r²SCAN predicts that Y$_{2}$Ti$_{4}$O$_{11}$ (space group C2/c) has a Fröhlich polaron constant α of conduction electrons of 6.63.
r2SCAN+U predicts that ZnCo2O4 (space group Fd-3m) has a Fröhlich polaron constant α of conduction electrons of 0.874, a binding energy of the electron polaron of 60 meV and a polaronic electron mass of 1.2 m₀.
r²SCAN predicts that NaAlMo2O8 (space group C2/c) has a Fröhlich polaron constant α of conduction electrons of 6.25.
r2SCAN+rVV10 and r2SCAN predicts that Mg4CdTe5 (space group P3m1) has a Fröhlich polaron constant α of conduction electrons of 0.611, a binding energy of the electron polaron of 19 meV and a polaronic electron mass of 0.26 m₀.
r²SCAN predicts that YWN3 (space group R3c) has a Fröhlich polaron constant α of conduction electrons of 0.975, a binding energy of the electron polaron of 73 meV, a polaronic electron mass of 0.87 m₀ and a m* (hole polaron) of 1.9 m₀.
r²SCAN predicts that Ba$_{2}$PdHfO$_{6}$ (space group Fm$\bar{3}$m) has a Fröhlich polaron constant α of conduction electrons of 1.52 and a binding energy of the electron polaron of 100 meV.
r2SCAN+rVV10 and r2SCAN predicts that As2S3O12 (space group P21/c) has a Fröhlich polaron constant α of conduction electrons of 6.59 and a hole–LO-phonon Fröhlich coupling α$_{h}$ of 8.34.
r2SCAN+rVV10 and r2SCAN predicts that gamma-selenium(IV) oxide (space group Pmc2$_{1}$) has a Fröhlich polaron constant α of conduction electrons of 2.62, a binding energy of the electron polaron of 160 meV, a polaronic electron mass of 2.1 m₀ and a m* (hole polaron) of 13 m₀.
r2SCAN+rVV10 and r2SCAN gives beryllium phosphinate (Be(H$_{2}$PO$_{2}$)$_{2}$) (space group P4$_{1}$2$_{1}$2) a Fröhlich polaron constant α of conduction electrons of 4.44, a binding energy of the electron polaron of 295 meV and a hole–LO-phonon Fröhlich coupling α$_{h}$ of 5.56.
r²SCAN predicts that DyCuS$_{2}$ (space group Pnma) has a Fröhlich polaron constant α of conduction electrons of 1.48, a binding energy of the electron polaron of 49 meV and a polaronic electron mass of 1.1 m₀.
r²SCAN gives lithium tungsten oxide-I a Fröhlich polaron constant α of conduction electrons of 8.68.
r²SCAN predicts that Sn$_{4}$OF$_{6}$ (space group P2$_{1}$2$_{1}$2$_{1}$) has a Fröhlich polaron constant α of conduction electrons of 5.77 and a hole–LO-phonon Fröhlich coupling α$_{h}$ of 7.86.
r2SCAN+rVV10 and r2SCAN gives PtSe2O5 (space group C2/c) a Fröhlich polaron constant α of conduction electrons of 1.93, a binding energy of the electron polaron of 93 meV and a polaronic electron mass of 2.5 m₀.
r²SCAN gives Bi$_{3}$(Se$_{2}$O$_{5}$)(SeO$_{3}$)$_{3}$F (space group P2$_{1}$) a Fröhlich polaron constant α of conduction electrons of 5.20 and a binding energy of the electron polaron of 266 meV.
r²SCAN gives BaNb$_{4}$O$_{11}$ (space group P6$_{3}$22) a Fröhlich polaron constant α of conduction electrons of 4.64, a binding energy of the electron polaron of 392 meV, a hole–LO-phonon Fröhlich coupling α$_{h}$ of 4.70 and a h⁺ polaron binding energy of 400 meV.
r²SCAN predicts that palladium(II) selenate (PdSeO$_{4}$) (space group C2/c) has a Fröhlich polaron constant α of conduction electrons of 2.19, a binding energy of the electron polaron of 150 meV and a polaronic electron mass of 6.7 m₀.